Computed values

Ga$_{3}$AlPBiAs$_{2}$ [Pm, no. 6] by r2SCAN meta-GGA -> mixing energy relative to Ga$_{3}$AlPAs$_{3}$ and Ga$_{3}$AlPBi$_{3}$ in the Pmm2 structure 37.84 meV atom⁻¹